CuNpO2(TeO3)2 (space group #2)
functional: r²SCAN+U+rVV10
electrons per atom (filled shells, Cu 3d): 9.2
band centre from the valence band top (filled shells, Cu 3d): -3.61 eV
electrons per atom (filled shells, Np 6d): 1.7
band centre from the valence band top (filled shells, Np 6d): -3.90 eV
electrons per atom (filled shells, Np 5f): 3.6
band centre from the valence band top (filled shells, Np 5f): -1.64 eV

La3Sb2O (space group #62)
functional: r²SCAN+rVV10
electrons per atom (filled shells, Sb 5p): 3.8
band centre from the Fermi level (filled shells, Sb 5p): -2.39 eV
electrons per atom (filled shells, O 2p): 4.7
band centre from the Fermi level (filled shells, O 2p): -5.06 eV